Computed values

perovskite BaZrO₃ with 1 La and 1 Li both substituting for Ba per 8 formula units (most stable configuration found, stress-free, Pm symmetry) was studied in r²SCAN+rVV10 (remark: not checked against measurements), where its average distance from Zr to its bonded neighbors equals 2.100 Å, its shortest Zr–ligand distance equals 2.062 Å, its ECN of Zr equals 6, its maximum deviation of zirconium from its ideal crystallographic position equals 0.06 Å and its maximum deviation of oxygen from its ideal crystallographic position equals 0.39 Å.
Within DFT-HSE06, H interstitial near the interface of SiO₂ on both c-plane faces of 4H-SiC (model no. 3) (interface 1, 4H-SiC(0001) (Si face) against a-SiO₂, site 5.0 Å into the SiO₂, nearest neighbours 1 O for charge +1 and 1 Si for charge -1) (remark: one site in one model; shallow levels aren't counted) is found to have a q(EF = E_VBM), 4H-SiC of 1 e and a stable charge state for EF at the 4H-SiC conduction band minimum of -1 e.